Simulation summary

We ran DFT (PBEsol) on orthorhombic AlGaPAs in No. 25 (-1% biaxial strain in the (001) plane) and found that its strain energy is 1.744 meV atom⁻¹ and its average in-plane stress (tensile positive) is -1.263 GPa. When rhombohedral ScCuSeTe in No. 160 (-4.5% uniaxial strain along [11-20], other dimensions held) is calculated with r2SCAN meta-GGA, the strain energy is 15.46 meV atom⁻¹ and the σ (uniaxial, tension positive) is -3.986 GPa. We ran DFT (PBEsol) on Pb4SSe2Te in F222 (+3% biaxial strain in the (110) plane, other dimensions held) (remark: doubtful: it relaxed to a cell whose proportions differ from the given one's by over 8%) and found that its strain energy is 18.15 meV atom⁻¹ and its average in-plane stress (tensile positive) is 3.145 GPa. We ran PET-OMAD-S+D3(BJ) (machine-learned potential) on trigonal Ga₈TeSe₄S₃ in No. 156 (-0.8% biaxial strain in the (0001) plane) and found that its strain energy is 1.088 meV atom⁻¹ and its average in-plane stress (tensile positive) is -0.997 GPa. When HfTi3O8 in Cm (-2% biaxial strain in the (001) plane) is calculated with PET-OMat-S (machine-learned potential), the strain energy is 7.511 meV atom⁻¹ and the average in-plane stress (tensile positive) is -4.861 GPa. When MgCd2Te3 in C2 (+3% shear strain between [100] and [010]) is calculated with DFT (PBEsol), the strain energy is 1.248 meV atom⁻¹ and the shear stress is 0.444 GPa. We ran vdW-DF3-opt1 on rhombohedral CdCN₂ in No. 166 (-0.8% biaxial strain in the (0001) plane) and found that its strain energy is 0.762 meV atom⁻¹ and its average in-plane stress (tensile positive) is -1.071 GPa. We ran SevenNet-l3i5 (machine-learned potential) on tetragonal Cu₃Ti₂ in No. 139 (+1% biaxial strain in the (001) plane) and found that its strain energy is 0.956 meV atom⁻¹ and its average in-plane stress (tensile positive) is 1.112 GPa. When cubic PtBa₄ in No. 221 (+1.5% biaxial strain in the (001) plane) is calculated with PET-MAD-S 1.6 (machine-learned potential), the strain energy is 2.460 meV atom⁻¹ and the average in-plane stress (tensile positive) is 0.515 GPa. When triclinic C₅H₉NO₆S in No. 2 (+3% uniaxial strain along [001]) is calculated with PET-OMAD-S+D3(BJ) (machine-learned potential), the strain energy is 0.708 meV atom⁻¹ and the σ (uniaxial, tension positive) is 0.802 GPa. When Ti2Co in I4/mmm (+2.4% uniaxial strain along [110]) is calculated with PET-OMat-S (machine-learned potential), the strain energy is 3.727 meV atom⁻¹ and the σ (uniaxial, tension positive) is 3.523 GPa. We ran SevenNet-0 (machine-learned potential) on rhombohedral YNaK₂Cl₆ in No. 148 (+3% biaxial strain in the (0001) plane) and found that its strain energy is 4.832 meV atom⁻¹ and its average in-plane stress (tensile positive) is 0.836 GPa. When LTO CuLa₂O₄ (+1.5% shear strain between [001] and [100]) is calculated with SevenNet-0 (machine-learned potential), the strain energy is 0.693 meV atom⁻¹ and the shear stress is 1.059 GPa. We ran PET-MAD-S 1.6+D3(BJ) (machine-learned potential) on HfZr2Se6 in P-31c (+1% biaxial strain in the (0001) plane) and found that its strain energy is 2.019 meV atom⁻¹ and its average in-plane stress (tensile positive) is 1.283 GPa. We ran DFT-LDA on hexagonal RhAuSe₂ in No. 194 (+6.75% shear strain between [0001] and [11-20]) and found that its strain energy is 3.738 meV atom⁻¹ and its shear stress is 0.850 GPa. When triclinic CsH₅P₂O₈ in No. 2 (+3% biaxial strain in the (100) plane, other dimensions held) is calculated with DFT (PBEsol), the strain energy is 1.574 meV atom⁻¹ and the average in-plane stress (tensile positive) is 1.106 GPa. We ran r2SCAN meta-GGA on wadsleyite (Mg2SiO4) in Imma (+3.6% biaxial strain in the (001) plane) and found that its strain energy is 25.41 meV atom⁻¹ and its average in-plane stress (tensile positive) is 11.24 GPa. We ran DFT (PBEsol) on rhombohedral Hg₂Cd₃SSe₄ in No. 160 (+2% uniaxial strain along [0001], other dimensions held) and found that its strain energy is 2.558 meV atom⁻¹ and its σ (uniaxial, tension positive) is 1.623 GPa. When Pt3O8 in R-3 (-1% biaxial strain in the (0001) plane) is calculated with PET-OMAD-S (machine-learned potential), the strain energy is 2.078 meV atom⁻¹ and the average in-plane stress (tensile positive) is -3.250 GPa. We ran r2SCAN meta-GGA on orthorhombic In₃B₂SbAs₄ in No. 44 (-1.2% uniaxial strain along [100]) (remark: doubtful) and found that its strain energy is 0.595 meV atom⁻¹. When antiperovskite Sr₃GeO in No. 62 (-1.2% uniaxial strain along [010]) is calculated with PET-OMat-S+D3(BJ) (machine-learned potential), the strain energy is 0.767 meV atom⁻¹ and the σ (uniaxial, tension positive) is -0.880 GPa. When CdHg3S4 in R3m (+1.6% uniaxial strain along [1-100]) is calculated with r2SCAN meta-GGA, the strain energy is 0.882 meV atom⁻¹ and the σ (uniaxial, tension positive) is 0.727 GPa. When trigonal Nb₃TeI₇ in No. 156 (+0.8% uniaxial strain along [11-20]) is calculated with PET-OMAD-S+D3(BJ) (machine-learned potential), the strain energy is 0.473 meV atom⁻¹ and the σ (uniaxial, tension positive) is 0.661 GPa. When CoPSe in P21/c (-1.2% biaxial strain in the (100) plane) is calculated with DFT (PBEsol), the strain energy is 5.284 meV atom⁻¹ and the average in-plane stress (tensile positive) is -4.889 GPa. We ran r2SCAN meta-GGA on Al6C3N2 in R-3m (-1% uniaxial strain along [1-100]) and found that its strain energy is 0.823 meV atom⁻¹ and its σ (uniaxial, tension positive) is -2.650 GPa. When trigonal Li₂TeCl₆ in No. 162 (+3% uniaxial strain along [1-100]) is calculated with SevenNet-l3i5+D3(BJ) (machine-learned potential), the strain energy is 2.466 meV atom⁻¹ and the σ (uniaxial, tension positive) is 1.085 GPa. We ran DFT (PBEsol) on hexagonal WSi2 in P6222 (-0.8% uniaxial strain along [1-100]) and found that its strain energy is 1.114 meV atom⁻¹ and its σ (uniaxial, tension positive) is -3.322 GPa. We ran DFT (PBEsol) on CaGa4O7 in C2/c (+2.4% uniaxial strain along [100]) and found that its strain energy is 2.066 meV atom⁻¹ and its σ (uniaxial, tension positive) is 2.196 GPa. We ran MACE-MPA-0+D3(BJ) (machine-learned potential) on tetragonal LiO₂Br in No. 138 (+1.2% biaxial strain in the (001) plane) and found that its strain energy is 0.616 meV atom⁻¹ and its average in-plane stress (tensile positive) is 0.568 GPa. When Cu4Ni2SiGeO10 in Cm (+0.75% uniaxial strain along [001]) is calculated with PET-OMat-S (machine-learned potential), the strain energy is 0.390 meV atom⁻¹ and the σ (uniaxial, tension positive) is 1.384 GPa. We ran EAM (force field) on L10 NiFe in No. 123 (-1.2% uniaxial strain along [001]) and found that its strain energy is 0.472 meV atom⁻¹ and its σ (uniaxial, tension positive) is -1.172 GPa. We ran Stillinger-Weber (force field) on rhombohedral Zn₄HgS₂Se₃ in No. 160 (-2.4% biaxial strain in the (10-10) plane) and found that its strain energy is 9.795 meV atom⁻¹ and its average in-plane stress (tensile positive) is -2.965 GPa.